Rb3TaPo2S2 (No. 42) was studied in r2SCAN shifted to the HSE06 gap + spin-orbit coupling, where its calculated E_onset − Eg equals 0.05 eV, its direct optical absorption onset E_onset at 10 μm⁻¹ equals 2.66 eV, its α_dir(589 nm) equals 4.4 per μm and its ideal solar conversion efficiency of a 0.5 micron thick PV cell without phonon-assisted absorption equals 23.1 %. PdSiS3 (No. 12) was studied in r2SCAN+rVV10 shifted to the HSE06 gap, where its calculated E_onset − Eg equals 0.37 eV, its direct optical absorption onset E_onset at 10 μm⁻¹ equals 3.04 eV, its α_dir(589 nm) equals 0.00 per μm and its ideal solar conversion efficiency of a 0.5 micron thick PV cell without phonon-assisted absorption equals 7.4 %. Within r2SCAN+rVV10 shifted to the HSE06 gap, ZrTiS6 (No. 6) is found to have a calculated E_onset − Eg of 0.20 eV, a direct optical absorption onset E_onset at 10 μm⁻¹ of 2.26 eV, an α_dir(589 nm) of 3.2 per μm and an ideal solar conversion efficiency of a 0.5 micron thick PV cell without phonon-assisted absorption of 24.0 %. Within r2SCAN shifted to the HSE06 gap + spin-orbit coupling, RaPb4Se5 (No. 71) is found to have a calculated E_onset − Eg of 0.14 eV, a direct optical absorption onset E_onset at 10 μm⁻¹ of 1.61 eV, an α_dir(589 nm) of 36 per μm and an ideal solar conversion efficiency of a 0.5 micron thick PV cell without phonon-assisted absorption of 24.2 %. TlSb5S8 (Pc) was studied in r2SCAN+rVV10 shifted to the HSE06 gap, where its calculated E_onset − Eg equals 0.05 eV, its direct optical absorption onset E_onset at 10 μm⁻¹ equals 2.43 eV, its α_dir(589 nm) equals 0.00 per μm and its ideal solar conversion efficiency of a 0.5 micron thick PV cell without phonon-assisted absorption equals 18.0 %. Within r2SCAN+U shifted to the HSE06 gap, BaSrYWO6 (No. 3) is found to have a calculated E_onset − Eg of 0.63 eV, a direct optical absorption onset E_onset at 10 μm⁻¹ of 1.69 eV, an α_dir(589 nm) of 0.66 per μm and an ideal solar conversion efficiency of a 0.5 micron thick PV cell without phonon-assisted absorption of 9.8 %. C7H7MnN7O (No. 9) was studied in r2SCAN+rVV10 shifted to the HSE06 gap, where its calculated E_onset − Eg equals 0.07 eV, its direct optical absorption onset E_onset at 10 μm⁻¹ equals 4.32 eV, its α_dir(589 nm) equals 0.00 per μm and its ideal solar conversion efficiency of a 0.5 micron thick PV cell without phonon-assisted absorption equals 8.0 %. Within r2SCAN+rVV10 shifted to the HSE06 gap, K2CuIBr6 (No. 139) is found to have a calculated E_onset − Eg of 0.10 eV, a direct optical absorption onset E_onset at 10 μm⁻¹ of 0.93 eV, an α_dir(589 nm) of 50 per μm and an ideal solar conversion efficiency of a 0.5 micron thick PV cell without phonon-assisted absorption of 17.0 %. K2Y2HfSe6 (No. 12) was studied in r2SCAN+rVV10 shifted to the HSE06 gap, where its calculated E_onset − Eg equals 0.85 eV, its direct optical absorption onset E_onset at 10 μm⁻¹ equals 3.32 eV, its α_dir(589 nm) equals 0.00 per μm and its ideal solar conversion efficiency of a 0.5 micron thick PV cell without phonon-assisted absorption equals 2.1 %. Within r2SCAN shifted to the HSE06 gap, Ba2SrIn2O6 (No. 139) is found to have a calculated E_onset − Eg of 0.85 eV, a direct optical absorption onset E_onset at 10 μm⁻¹ of 4.98 eV, an α_dir(589 nm) of 0.00 per μm and an ideal solar conversion efficiency of a 0.5 micron thick PV cell without phonon-assisted absorption of 2.8 %. CaP4 (No. 14) was studied in r2SCAN shifted to the HSE06 gap, where its calculated E_onset − Eg equals 0.71 eV, its direct optical absorption onset E_onset at 10 μm⁻¹ equals 2.69 eV, its α_dir(589 nm) equals 2.2 per μm and its ideal solar conversion efficiency of a 0.5 micron thick PV cell without phonon-assisted absorption equals 13.4 %. Within r2SCAN shifted to the HSE06 gap, NaAgAlF6 (No. 102) is found to have a calculated E_onset − Eg of 0.01 eV, a direct optical absorption onset E_onset at 10 μm⁻¹ of 3.24 eV, an α_dir(589 nm) of 0.00 per μm and an ideal solar conversion efficiency of a 0.5 micron thick PV cell without phonon-assisted absorption of 4.8 %. Sr3ZnON2 (No. 123) was studied in r2SCAN shifted to the HSE06 gap, where its calculated E_onset − Eg equals 0.44 eV, its direct optical absorption onset E_onset at 10 μm⁻¹ equals 2.76 eV, its α_dir(589 nm) equals 0.018 per μm and its ideal solar conversion efficiency of a 0.5 micron thick PV cell without phonon-assisted absorption equals 13.0 %. Within r2SCAN+rVV10 shifted to the HSE06 gap, C15H9ClO2 (No. 2) is found to have a calculated E_onset − Eg of 0.05 eV, a direct optical absorption onset E_onset at 10 μm⁻¹ of 3.25 eV, an α_dir(589 nm) of 0.00 per μm and an ideal solar conversion efficiency of a 0.5 micron thick PV cell without phonon-assisted absorption of 2.5 %. SbAsTe3 (No. 62) was studied in r2SCAN+rVV10 shifted to the HSE06 gap, where its calculated E_onset − Eg equals 0.16 eV, its direct optical absorption onset E_onset at 10 μm⁻¹ equals 1.15 eV, its α_dir(589 nm) equals 89 per μm and its ideal solar conversion efficiency of a 0.5 micron thick PV cell without phonon-assisted absorption equals 20.8 %. Sr2ZnSnSe5 (No. 36) was studied in r2SCAN+rVV10 shifted to the HSE06 gap, where its calculated E_onset − Eg equals 0.06 eV, its direct optical absorption onset E_onset at 10 μm⁻¹ equals 2.13 eV, its α_dir(589 nm) equals 9.5 per μm and its ideal solar conversion efficiency of a 0.5 micron thick PV cell without phonon-assisted absorption equals 18.3 %.